Simulation summary

ordered MnSe₀.₅Te₀.₅ (#187), +1% isotropic strain within the (11-20) plane / DFT (PBE) (remark: doubtful) / mean density of states in a window of roughly ±0.2 eV centred on EF: 0.082 states/eV per atom
BaTaO3 (Pm-3m), +2% biaxial strain in the (111) plane, other dimensions held / rev-vdW-DF2 / mean density of states in a window of roughly ±0.2 eV centred on EF: 0.248 states/eV per atom / strain energy Es: 14.07 meV/atom / half-trace of the in-plane stress tensor (compression negative): 7.789 GPa
NiPdCoSi₆ (#44) / r2SCAN+rVV10 / mean density of states in a window of roughly ±0.2 eV centred on EF: 0.139 states/eV per atom
CsCl-type AlNi, +0.8% isotropic strain within the (110) plane / DFT (PBE) / mean density of states in a window of roughly ±0.2 eV centred on EF: 0.419 states/eV per atom / mean Fermi velocity ⟨vF⟩: 7.273 10⁵ m/s / strain energy Es: 1.484 meV/atom / half-trace of the in-plane stress tensor (compression negative): 2.389 GPa
Al₂ZnGeO₆ (#187), at 4.5 GPa / r2SCAN+D3(BJ) / mean density of states in a window of roughly ±0.2 eV centred on EF: 0.074 states/eV per atom
MoZr₂Ti₂C₅ (#160) / DFT (r2SCAN) / mean density of states in a window of roughly ±0.2 eV centred on EF: 0.220 states/eV per atom
NiZrSi₂ (#31) / WC / mean density of states in a window of roughly ±0.2 eV centred on EF: 0.283 states/eV per atom
Sn₂Mn₃Ti₃ (#187) / revPBE (remark: doubtful) / mean density of states in a window of roughly ±0.2 eV centred on EF: 1.187 states/eV per atom / spin polarization near EF: -25.53 % / largest single-site spin moment (m_max): 2.764 μ_B
BePbAs2 (R3m) / PBEsol+D3(BJ) / mean density of states in a window of roughly ±0.2 eV centred on EF: 0.132 states/eV per atom
rock salt LaS (#225), +2% biaxial (001) strain at constant perpendicular cell length / DFT (PBE) / mean density of states in a window of roughly ±0.2 eV centred on EF: 0.623 states/eV per atom / mean Fermi velocity ⟨vF⟩: 6.434 10⁵ m/s / strain energy Es: 12.57 meV/atom / half-trace of the in-plane stress tensor (compression negative): 3.811 GPa
C15 Ir₂Sr, -2.4% strain applied along the [111] axis / DFT (PBE) (remark: doubtful: the average over energy may be far from the value at the Fermi level itself, and can even change the other way) / mean density of states in a window of roughly ±0.2 eV centred on EF: 1.050 states/eV per atom
ordered Sn₀.₃₇₅Ge₀.₆₂₅ (#6), +0.5% isotropic strain within the (001) plane / DFT (PBEsol) / mean density of states in a window of roughly ±0.2 eV centred on EF: 0.122 states/eV per atom / strain energy Es: 0.360 meV/atom / half-trace of the in-plane stress tensor (compression negative): 0.538 GPa
BaSrTa2O6 (P4/mmm) / DFT (PBE) / mean density of states in a window of roughly ±0.2 eV centred on EF: 0.249 states/eV per atom
NiPt₂IrSi₄ (#6), at 4 GPa / DFT (PBE) / mean density of states in a window of roughly ±0.2 eV centred on EF: 0.254 states/eV per atom
Cu₂V₆CO (#123) / DFT (PBE) / mean density of states in a window of roughly ±0.2 eV centred on EF: 1.052 states/eV per atom
ordered Zr₀.₅Hf₀.₅Si (#47), cell parameters taken from ZrTiSi₂ / r2SCAN+rVV10 / mean density of states in a window of roughly ±0.2 eV centred on EF: 0.371 states/eV per atom / mean Fermi velocity ⟨vF⟩: 5.819 10⁵ m/s
ordered TaSi₀.₅Ge₀.₅ (#47) / WC / mean density of states in a window of roughly ±0.2 eV centred on EF: 0.447 states/eV per atom
Tl (#194), at 1.5 GPa / DFT (r2SCAN) / mean density of states in a window of roughly ±0.2 eV centred on EF: 0.412 states/eV per atom / mean Fermi velocity ⟨vF⟩: 11.54 10⁵ m/s
Ga₃Er (#221), at 10 GPa / DFT (PBEsol) / mean density of states in a window of roughly ±0.2 eV centred on EF: 2.212 states/eV per atom / mean Fermi velocity ⟨vF⟩: 1.242 10⁵ m/s / spin polarization near EF: -88.03 % / largest single-site spin moment (m_max): 2.511 μ_B
Ni2AgCu3 (Pm), -1.2% biaxial strain in the (001) plane / LAK / mean density of states in a window of roughly ±0.2 eV centred on EF: 0.573 states/eV per atom
CdSiAsCl (#156), cell parameters taken from CdSiPCl / rev-vdW-DF2 / mean density of states in a window of roughly ±0.2 eV centred on EF: 0.330 states/eV per atom
Sr2CuSbO6 (Fm-3m) / PBE+U / mean density of states in a window of roughly ±0.2 eV centred on EF: 0.349 states/eV per atom / largest single-site spin moment (m_max): 0.000 μ_B
CoFe₂Mn (#44) / DFT (PBE) / mean density of states in a window of roughly ±0.2 eV centred on EF: 0.984 states/eV per atom / mean Fermi velocity ⟨vF⟩: 2.634 10⁵ m/s / spin polarization near EF: 32.22 % / largest single-site spin moment (m_max): 2.378 μ_B
L12 Cu₃Au, [001] axis strained by +3%, remaining dimensions unchanged / DFT (PBE) / mean density of states in a window of roughly ±0.2 eV centred on EF: 0.305 states/eV per atom / mean Fermi velocity ⟨vF⟩: 8.277 10⁵ m/s